r2SCAN ΔSCF on r2SCAN+rVV10 geometries predicts that a surface Hf atom (bonded to 6 O, and to C of the adsorbate; 1.6 Å below the adsorbate-free surface's top heavy atom) beside the adsorbed product of the step Ni(CO)4 → Ni(CO)3* + CO on OH-terminated m-HfO2(-111) (terminal OH: 2.3 nm⁻², bridging OH: 2.3 nm⁻²) (at a coverage of 0.76/nm²) (remark: its lab check passed, but had no case like this; the product may have lower forms; less sure for a transition metal in a compound) has an initial-state term of ΔE_B(Hf 4f7/2) relative to the substrate line of 0.16 eV.